Calculated properties

At the DFT-PBEsol level, Au₂Ag in No. 139 shows a theoretical bandgap energy of 0.00 eV.
At the rVV10 level, 2H-tungsten telluride shows a max. Γ phonon freq. (computed cell) of 230.6 cm⁻¹.
At the DFT-PBEsol level, AuInSn in No. 216 shows a c44 of 16.01 GPa, an orientationally averaged unscreened plasma frequency of 6.666 eV, a bulk resistivity × MFP, directional mean of 12.63 10⁻¹⁶ Ω m², a νH of 0.395, a polycrystalline longitudinal sound velocity of 3.134 km s⁻¹ and a polycrystalline shear wave velocity of 1.305 km s⁻¹.
According to WC, ordered ZnS₀.₈Te₀.₂ in No. 160 (under 4.5 GPa) has a theoretical bandgap energy of 0.34 eV.
At the DFT-r2SCAN level, V₂S₅ (divanadium pentasulfide) in No. 15 (at the lattice parameters of Ta₂S₅) shows a N(E) within ~0.4 eV of EF of 0.365 states/eV per atom.
At the DFT-HSE06 level, Zr₂Pd₂LiAg in No. 38 shows a minimum optical phonon frequency ω_min at the Γ point (imaginary modes negative) of 21.67 cm⁻¹.
At the HISS level, alpha-Ti in P63/mmc (+1.2% biaxial strain in the (10-10) plane) (remark: without LO-TO splitting) shows a highest optical phonon frequency at Γ of 194 cm⁻¹.
According to MACE-MPA-0 (machine-learned potential), RuPt₂ in No. 63 has a volume of 15.0 Å3/atom.
According to DFT-r2SCAN, Ti₂WSi₂ in No. 127 has a basal-plane resistivity due to electron-phonon scattering at 300 K of 30.42 micro-ohm cm, a phonon-limited resistivity along the c axis at 300 K of 34.16 micro-ohm cm, an electron-phonon mass enhancement parameter λ of 0.247 and a mean free path of electrons at 300 K of 8.430 nm.
According to DFT-HSE06, CaAlNO in No. 26 has a theoretical bandgap energy of 3.06 eV.
According to evGW0@r²SCAN, AgGaSTe in I212121 has a theoretical minimum direct energy gap of 1.628 eV.
According to SG4, Nb₃MoW in No. 63 has a volume of 16.6 Å3/atom.